According to HSE06 ΔSCF on r²SCAN geometries, the nearest metal to an H on metal at interstitial H (charge -1) in amorphous In-Ga-Zn oxide (In:Ga:Zn = 3:1:2) (remark: not checked against measurements; a learned potential made the glass; without the cell's charged background, about 0.2 eV higher per unit of positive charge; some sites include a lasting rearrangement of the glass; most sites probably have a lower form) has an avg. ΔBE(In 3d) (8 In sites, vs. mean In BE of the defect-free film) of -0.11 eV, a minimum In 3d core-level binding-energy shift over 8 In sites (relative to the In mean in the defect-free film) of -0.50 eV, a ΔBE(In 3d) relative to the In mean in the defect-free film (max of 8 In sites) of 0.16 eV, a mean core-level binding-energy shift ΔEB of In 3d (3 sites bonded to 4 O and 1 H, zero at the In average of the defect-free film) of 0.04 eV and a mean core-level binding-energy shift ΔEB of In 3d (5 sites bonded to 5 O and 1 H, zero at the In average of the defect-free film) of -0.19 eV. According to DFT-r2SCAN, the 12 O atoms (those within 4 Å of the defect) at interstitial H (charge -1; as H on metal; nearest metals In at 1.8 Å, In at 2.0 Å, Ga at 2.1 Å, In at 2.6 Å and In at 3.5 Å) in In-Ga-Zn oxide (amorphous, 4:2:3 metal atomic ratio) (remark: not checked against measurements; a learned potential made the glass; usually not the lowest form at this charge; without the cell's charged background, about 0.2 eV higher per unit of positive charge) has an average defect-induced change in the initial-state O 1s binding energy of the same atoms of -0.23 eV. According to PBEsol ΔSCF on r²SCAN+rVV10 geometries, a surface Si atom (bonded to 4 O; 2.3 Å below the surface's top heavy atom; one of 4 alike) of α-cristobalite SiO2(101) surface with 4.9 OCH3 groups per nm² (remark: its lab check passed, but had no case like this) has a Si 2p3/2 CEBE (vs. vacuum, calibrated to one measured line) of 107.23 eV and a ΔBE(Si 2p3/2) vs. the substrate peak of -0.16 eV. At the RPBE + transition-state theory with a kT/h prefactor level, a Si dangling bond (backed by three O) near the interface of SiO2 on the polar faces of 4H-SiC (4.6 Å into the amorphous SiO2 from interface 1, the Si face, (0001), of 4H-SiC against SiO2, total charge 0, reaction: Si-H + H2O → Si-OH + H2) (remark: one path at one site in one model; not checked against measurements) shows a lg(kf/s⁻¹), ZPE-corrected, at 125 °C of -6.4, a lg(kf/s⁻¹), ZPE-corrected, at 400 °C of 1.7, a common logarithm of the zero-point-corrected back-reaction rate in s⁻¹ at 125 °C of -17.3 and a common logarithm of the zero-point-corrected back-reaction rate in s⁻¹ at 400 °C of -4.7. According to DFT-PBEsol, layered hexagonal (held flat) AlN with Sc on 25% of the cation sites, with the dopants filling whole columns along c (stress-free, Al36Sc12N48 cell) (remark: not checked against measurements) has a relative energy with respect to the wurtzite phase of 97.8 meV per formula unit. At the DFT-PBEsol level, La-doped wurtzite Al0.75Sc0.25N with La on 16.7% of cation sites ((0001) film at 0% biaxial strain, one quasi-random Al28Sc12La8N48 cell) (remark: the same calculation in r2SCAN+rVV10 missed its lab check) shows an ordinary component of the high-frequency dielectric tensor, E ⊥ c of 6.25 and an electronic dielectric constant along [0001] of 6.39. According to rev-vdW-DF2, the reaction AlBr2Cl* → AlBr2* + Cl* on Al-terminated Al3Ti(110) (remark: this method puts whole depositions too far uphill) has a reaction energy for separately adsorbed reactants and products of 0.14 eV. According to RPBE//rev-vdW-DF2, CCHCHCHC* dissociation to CCHCHCC* + H* at the (211) surface of iridium (remark: not checked against measurements) has a reaction energy for separately adsorbed reactants and products of -0.12 eV. According to RPBE on r²SCAN geometries, the Ge PKA in cubic Ge (germanium) in Fd-3m (bonded to 4 Ge, 144-atom cell at 0 K, kicked about 3° off [110], 37° from pointing at a bonded neighbour, on a line that passes 0.2 Å from the Ge atom 4.0 Å ahead, one trajectory after a recoil of 32.6 eV) (remark: not checked against measurements) has a maximum potential energy along the trajectory relative to the perfect crystal of 20.32 eV. According to transition-state theory on HSE06-D3(BJ)//r²SCAN+rVV10, tetrakis(dimethylamido)hafnium adsorbed on a full inhibitor layer of butanethiol (bound by BuSH + OH* → C4H9S* + H2O; 3.1 per nm²), less one molecule per cell, on amorphous Ta2O5 with 4.7 OH per nm² (1.27 nm² cell) (remark: not checked against measurements; one patch of a glass that a learned potential made; the slab has a lower form; with estimated vibrations) has an Arrhenius activation energy of molecular desorption at 250 °C of 1.37 eV, a decadic logarithm of the molecular desorption rate constant in s⁻¹ at 150 °C of 7.5, a decadic logarithm of the molecular desorption rate constant in s⁻¹ at 250 °C of 10.6 and a decadic logarithm of the molecular desorption rate constant in s⁻¹ at 350 °C of 12.7. According to HISS, interstitial H near the interface of amorphous ZrO2 on amorphous SiO2 (1.3 Å into the amorphous SiO2 from interface 1, bonded to 1 O at charge +1, bonded to 1 Si at charge -1) (remark: one site in one model; one charge is only metastable; the H stays a proton, with its electrons on the stack's own atoms; the same calculation in HSE06 missed its lab check) has a thermodynamic transition level ε(+1/0) relative to the valence band maximum of amorphous ZrO2 of 5.90 eV. According to ωB97M-V//ωB97X-D3(BJ), the reaction FeH(CO)4⁺(g) → Fe(CO)4(g) + H⁺(g) (remark: not checked against measurements; far from the other functionals; a ground state's spin is unsure) has a D(0 K) of 8.34 eV.